Calculated properties

We ran DFT (r2SCAN) on ZnNb4Ti4 [No. 139] and found that its absorption of a small sphere in water (400 to 700 nm) is 13 μm²/μm³ and its absorption of a small sphere in water (700 to 1350 nm) is 3.6 μm²/μm³.
When AgPd14Zr [No. 123] is calculated with DFT (r2SCAN), the absorption of a small sphere in water (400 to 700 nm) is 15 μm²/μm³ and the absorption of a small sphere in water (700 to 1350 nm) is 3.5 μm²/μm³.
When PtAu3Zn8 [Fmmm] is calculated with DFT (r2SCAN), the absorption of a small sphere in water (400 to 700 nm) is 18 μm²/μm³ and the absorption of a small sphere in water (700 to 1350 nm) is 2.6 μm²/μm³.
When GaKGeTe3 [No. 63] is calculated with r2SCAN+rVV10, the absorption of a small sphere in water (400 to 700 nm) is 6.3 μm²/μm³ and the absorption of a small sphere in water (700 to 1350 nm) is 1.4 μm²/μm³.
When Al3AgY4 [No. 123] is calculated with DFT (r2SCAN), the absorption of a small sphere in water (400 to 700 nm) is 14 μm²/μm³ and the absorption of a small sphere in water (700 to 1350 nm) is 3.9 μm²/μm³.
We ran DFT (r2SCAN) on CaCu5-type Ni5Yb and found that its absorption of a small sphere in water (400 to 700 nm) is 16 μm²/μm³ and its absorption of a small sphere in water (700 to 1350 nm) is 4.5 μm²/μm³.
When CsZn3F9 [P6/mmm] is calculated with DFT (r2SCAN), the absorption of a small sphere in water (400 to 700 nm) is 16 μm²/μm³ and the absorption of a small sphere in water (700 to 1350 nm) is 45 μm²/μm³.
We ran DFT (r2SCAN) on CuDySb2 [No. 129] and found that its absorption of a small sphere in water (400 to 700 nm) is 13 μm²/μm³ and its absorption of a small sphere in water (700 to 1350 nm) is 6.0 μm²/μm³.
We ran DFT (r2SCAN) on GaSc8S4 [No. 87] and found that its absorption of a small sphere in water (400 to 700 nm) is 22 μm²/μm³ and its absorption of a small sphere in water (700 to 1350 nm) is 7.5 μm²/μm³.
We ran DFT (r2SCAN) on Al7Ga6Y4 [No. 229] and found that its absorption of a small sphere in water (400 to 700 nm) is 11 μm²/μm³ and its absorption of a small sphere in water (700 to 1350 nm) is 3.1 μm²/μm³.
When Y4C2O [Imma] is calculated with DFT (r2SCAN), the absorption of a small sphere in water (400 to 700 nm) is 17 μm²/μm³ and the absorption of a small sphere in water (700 to 1350 nm) is 6.5 μm²/μm³.
We ran DFT (r2SCAN) on Mn4VZr [No. 160] and found that its absorption of a small sphere in water (400 to 700 nm) is 13 μm²/μm³ and its absorption of a small sphere in water (700 to 1350 nm) is 4.5 μm²/μm³.